First-principles data

r²SCAN ΔSCF on r²SCAN+rVV10 geometries predicts that an O atom (bonded to Mo) of intact adsorbed MoO2Cl2 on bare wurtzite ZnO(10-10) surface (coverage 0.75 per nm²) (remark: its lab check passed, but had no case like this; partly dissociated, with a bond stretched by over 18%; at best metastable, as a reacted form is lower; less sure, as electrons probably drifted into a level that the hole pulls down) has an EB(O 1s) (adsorbate-free surface E_vac = 0, calibrated to one experimental line) of 536.49 eV, an O 1s BE shift from the substrate signal of 1.02 eV and a ΔBE_final(O 1s) vs. substrate peak of -0.14 eV.

HSE06 ΔSCF on r²SCAN geometries gives a defect pair of a S-for-N substitution and a Mg-for-Al substitution (S_N–Mg_Al) in wurtzite aluminum nitride (space group P63mc) (charge 0, atom: S with 3 Al at 2.19 Å and 1 Mg at 2.34 Å, part of the defect) (remark: such values missed their lab check, which had only other elements) a S 2p core-level binding energy shift relative to substitutional S on the N site in charge state +1 of -0.79 eV.

LAK on r²SCAN geometries predicts that an In atom (bonded to 6 O; 3.90 Å from the defect) at interstitial H (charge -1; as H on metal; nearest metals Zn at 1.6 Å, Zn at 1.7 Å, Ga at 3.0 Å, Ga at 3.1 Å and Zn at 3.6 Å) in amorphous In-Ga-Zn-O (In:Ga:Zn = 1:1:4) (remark: such values missed their lab check, which had only other elements; a learned potential made the glass; usually not the lowest form at this charge; the sign means little, as η is near 1) has a ¹¹⁵In quadrupolar coupling constant C_Q of -224 MHz.

HSE06 ΔSCF on r²SCAN+rVV10 geometries predicts that a Hf atom (bonded to 4 Cl, and to O of the surface) of intact adsorbed HfCl4 on clean hexagonal La2O3(0001) (coverage 0.83 per nm²) (remark: not checked against measurements; a little less sure, as it converged slowly; less sure for a transition metal in a compound) has a ΔEB(Hf 4f7/2) relative to Hf bound to 4 Cl in HfCl4(g) of -2.60 eV.

HSE06 on r²SCAN+rVV10 geometries gives polar orthorhombic (Pca21) ZrO2 with Ce on 6.25% of the cation sites ((111) film at +1% biaxial strain, one quasi-random Zr30Ce2O64 cell, uniform polarization reversal with oxygen crossing the cation planes, through Pbcm) (remark: not checked against measurements) a ferroelectric switching energy barrier of 171.1 meV per formula unit.

HSE06 on r²SCAN geometries gives an O atom (bonded to 4 In at 2.09 to 2.18 Å) in indium zinc oxide (amorphous, 5 In per 1 Zn) (defect-free, quenched sample 3) (remark: such values missed their lab check; a learned potential made the glass) an electric quadrupole coupling constant C_Q of the O-17 nucleus of 2.19 MHz.

PBE0-D3(BJ)/SMD//B3LYP-D4 predicts that the reaction of Si(OH)2F-NHSiH3 (cluster model of silicon nitride) with HO2⁻ in water that cleaves the Si-N bond of the cluster while leaving the O-O bond of HO2⁻ intact (3 further explicit waters, etchant at 1 mol/L, associative path) (remark: this method missed its lab check; ωB97M-V's Si-N barriers are far below those from measured etch rates) has an effective activation Gibbs energy at 25 °C (maximum rise above the lowest preceding minimum, reactants included) of 47.0 kJ/mol and a common logarithm of the transition-state theory (TST) rate per bond per second in 1 molar etchant at 25 °C of 4.6.

binary-encounter-Bethe (BEB) theory on G0W0 levels//ωB97X-D3(BJ) predicts that gaseous Cu(C2H4) (name: (ethylene)copper) (remark: not checked against measurements) has a k_ion (Maxwellian electrons, kBT = 2 eV) of 1.5e-15 m³/s, a k_ion (Maxwellian electrons, kBT = 3 eV) of 6.5e-15 m³/s, a k_ion (Maxwellian electrons, kBT = 5 eV) of 2.5e-14 m³/s and a k_ion (Maxwellian electrons, kBT = 10 eV) of 9.2e-14 m³/s.

HSE06 gives a Re-for-Si substitution (Re_Si) in beta-silicon nitride (charge +1, spin 1, about Cs symmetry, nucleus: Si with 4 N at 1.71 to 1.76 Å, 2.93 Å from the atom with the most spin) an integrated spin magnetization in the atom's Voronoi volume of 0.012 electrons, a spin-up minus spin-down s occupation in the atom's PAW sphere of 0.005 electrons, an atomic p spin population ρp (PAW sphere) of 0.006 electrons and a d-orbital spin population in the atom's PAW sphere of 0.003 electrons.

DD-RSH-CAM gives a P-for-Se substitution (P_Se) in Zn4SeS3 (space group P-43m) (an ordered alloy) a r_min(P–Zn), charge state q = -1 of 2.29 Å and a P dopant offset from the lattice site at q = -1 of 0.01 Å.

rev-vdW-DF2 predicts that the reaction Si2H6* → 2 SiH3* on Si-terminated tetragonal WSi2(112) precovered with 4.8 CH3 per nm² (1.24 nm² cell) (remark: not checked against measurements) has an energy of reaction with all species adsorbed separately of -0.07 eV.

r2SCAN gives an O atom (neighbours Ga at 1.82 Å (which has 4 O), Zn at 1.93 Å (3 O), Zn at 1.95 Å (4 O); 3.51 Å from the defect) at an O vacancy holding one H (charge 0; as H on metal; the missing O was bonded to 4 Zn; nearest metals Zn at 2.0 Å, Zn at 2.0 Å, Zn at 2.1 Å, Zn at 2.3 Å and Zn at 3.5 Å) in gallium zinc oxide (amorphous, 1 Ga per 5 Zn) (remark: not checked against measurements; a learned potential made the glass; it may ionize in a larger cell; this form is never the stable one in HSE06) an oxygen-17 isotropic hyperfine coupling (HFC) of -66.3 MHz, a ¹⁷O hyperfine coupling Axx (smallest-magnitude principal value) of -56.5 MHz, an intermediate-magnitude principal value of the ¹⁷O hyperfine tensor of -56.8 MHz and an oxygen-17 principal hyperfine parameter A of largest magnitude of -85.6 MHz.

r²SCAN+rVV10//rev-vdW-DF2 gives solid Fe(tmeda)(C6H14N3)2 (C6H14N3 has SMILES CC[N-]N=NC(C)(C)C) (molecular crystal, space group Pna21, 4 formula units per primitive cell, an ordered model of a disordered crystal) (remark: the same calculation in rev-vdW-DF2 missed its lab check on differences between like compounds) an E_sub (no ZPE or thermal corrections) of 135.2 kJ/mol and a sublimation enthalpy at 298 K, estimated as the static lattice energy magnitude minus 2RT of 130.2 kJ/mol.

DD-PBE0 on HSE06 geometries predicts that a defect pair of a Si-for-Zr substitution and a C-for-O substitution (Si_Zr–C_O) in m-zirconia (charge -1, spin 1/2, on the O site with 4 Zr at a mean 2.21 Å, about C1 symmetry, nucleus: Zr with 6 O at 2.04 to 2.30 Å and 1 C at 2.38 Å, 2.38 Å from the atom with the most spin) (remark: this charge is never the stable one; the isotropic part lacks core polarization) has an anisotropic component (A∥ − A_iso)/2 of the ⁹¹Zr hyperfine tensor of -11.0 MHz.

PBE0-D3(BJ)//ωB97X-D3(BJ) gives the gas-phase ligand-exchange reaction GaH2F + AlH3 → GaH3 + AlH2F (remark: not checked against measurements) a reaction enthalpy ΔHr (298 K) of -84.5 kJ/mol.

LDA on r²SCAN+rVV10 geometries predicts that an orthorhombic (Pca2_1) ZrO2(001) ferroelectric capacitor with B-terminated ZrB2(0001) electrodes at zero bias (8 cation planes thick, AlB2-type ZrB2 strained to fit the film, abrupt single-domain model, polarization counted from cubic fluorite) (remark: the same calculation in r2SCAN+rVV10 missed its lab check; includes any change in the interface's bonding) has a ferroelectric modulation of the electron barrier height (polarisation away from minus towards the electrode) of -0.46 eV.